Compound  Space group  Case  Theory  Remark  Result
H$_3$PO$_4$-assisted hydrolysis of the Si–Ge bond in the SiGe cluster model Si(GeH$_3$)$_2$(OH)-GeH$_3$ in aqueous solution  -  extra explicit waters: 3, etchant: 1 M, mechanism: associative, path: alternative to the lowest found  r²SCAN-D4/SMD//B3LYP-D4  this method missed its lab check; ωB97M-V's barriers for Ge and SiGe are far above those from measured etch rates  Gibbs energy barrier at 25 °C (largest rise from the reactants or any minimum reached first) 97.3 kJ/mol
reaction HCl* → Cl* + H* on Al/Cu-terminated θ-CuAl2(101)  -  -  harmonic transition-state theory on r²SCAN+rVV10//rev-vdW-DF2  the same calculation in rev-vdW-DF2 missed its lab check on barriers  log10 of the forward rate constant in s⁻¹ (200 °C) 11.6; log10 of the forward rate constant in s⁻¹ (300 °C) 11.6; log10 of the forward rate constant in s⁻¹ (400 °C) 11.7; log10 of the backward rate constant in s⁻¹ (300 °C, per site at unit coverages) -3.6; log10 of the reaction probability per collision from the gas (300 °C) -0.5
reaction SiH3CH3* → SiH2CH3* + H* on Si-terminated IrSi(011) (axes b < a < c) precovered with 4.4 PF3 per nm²  -  supercell area of 1.57 nm²  r²SCAN+rVV10//rev-vdW-DF2  not checked against measurements  reaction energy (each species adsorbed separately) -0.99 eV
monoclinic HfO2  P21/c  C on O's site next to Lu on Hf's site, charge +2, spin 1/2, on the O site with 3 Hf at a mean 2.08 Å, about C1 symmetry, nucleus: Hf with 6 O at 2.03 to 2.28 Å and 1 C at 2.50 Å, 2.5 Å from the atom with the most spin  HSE06  -  net spin on the atom (in its Voronoi cell) 0.052 electrons; net s spin on the atom (in its PAW sphere) 0.002 electrons; net p spin on the atom (in its PAW sphere) 0.004 electrons; net d spin on the atom (in its PAW sphere) 0.038 electrons
β-Si$_3$N$_4$(0001) with 6.0 NH$_2$/nm² and 6.0 NH/nm²  -  those unreacted N-H bonds that were held in place (10 per cell) around the step N-H* + HfI4 → N-HfI3* + HI, 1.5 nm² surface cell  finite-field PBEsol  not checked against measurements; each bond is taken as a local mode  summed infrared intensity of their stretches (before the step, field normal to the surface) 133 km/mol
Ru(0001)-(2×2)-O (hcp hollow, 1/4 ML)  -  band of the Mo-Cl stretch of Cl bonded to Mo and Ru (one mode per cell) at the reacting site after the step MoO2Cl2 → MoO2Cl* + Cl*, 1.0 nm² surface cell  PBEsol  not checked against measurements; the product may have lower forms  infrared intensity (per cell, field normal to the surface) 0.5 km/mol
amorphous indium gallium oxide with an atomic In:Ga ratio of 3:1  -  O atom (bonded to 3 In and 1 Ga; 3.72 Å from the defect) at interstitial H (charge -1; as a hydroxyl; nearest metals Ga at 2.3 Å, In at 2.6 Å, In at 2.8 Å, Ga at 3.0 Å and In at 3.3 Å)  r2SCAN  such values missed their lab check; a learned potential made the glass; the structure isn't a minimum in HSE06; it may ionize in a larger cell; metals trap two of the electrons, and in HSE06 such forms are almost never as stable as charge +1; includes a lasting rearrangement of the glass  quadrupole coupling C_Q of ¹⁷O -4.26 MHz; field-gradient asymmetry η 0.31
O vacancy in the vicinity of the a-Al$_2$O$_3$/a-HfO$_2$ interface  -  site in the amorphous Al$_2$O$_3$ film, 3.0 Å off interface 1, CN = 3 (Al)  HSE06  one site in one model; a metastable level; not converged with the cell's size; this method missed its lab check  transition level above valence band of amorphous HfO2 (+1/0) 3.90 eV; transition level below conduction band of amorphous HfO2 (+1/0) 1.66 eV; transition level above valence band of amorphous Al2O3 (+1/0) 3.94 eV; transition level below conduction band of amorphous Al2O3 (+1/0) 1.50 eV
zinc-blende GaP  F-43m  Cl on P's site, charge 0, atom: Ga with 3 P at 2.37 to 2.65 Å, 1 Ga at 2.71 Å and 1 Cl at 2.90 Å, 2.9 Å from the defect  PBEsol ΔSCF on r²SCAN geometries  such values missed their lab check, which had only other elements; one k-point can split like atoms by about 0.3 eV  core-level Ga 2p binding-energy shift (relative to the perfect crystal) -0.32 eV
initial complex of SiBr(CH$_3$)$_3$ with Al(CH$_3$)$_3$ on the gas-phase ligand-exchange pathway to Si(CH$_3$)$_4$ + Al(CH$_3$)$_2$Br  -  singlet spin state  ωB97X-D3(BJ)  -  Si-Br distance (bond that the reaction breaks) 2.28 Å; Si-Br Mayer bond order (bond that the reaction breaks) 0.92; Al-C distance (bond that the reaction breaks) 1.97 Å; Al-C Mayer bond order (bond that the reaction breaks) 1.04; Si-C distance (bond that the reaction forms) 4.00 Å; Si-C Mayer bond order (bond that the reaction forms) 0.00
ZB GaAs  -  iridium replacing gallium, total magnetic moment 0 μB for q = +2 and 1 μB for q = +1  HSE06  -  mass-weighted displacement ΔQ between the charge states (+2/+1) 2.59 amu^½ Å; largest displacement of an atom between the charge states (+2/+1) 0.12 Å
HfC  Fm-3m  Ir on C's site  r2SCAN  -  Bader charge of Ir -1.66 e; magnetic moment of Ir 0 μB; relaxation volume 17.0 Å³; shortest Ir-Hf distance 2.50 Å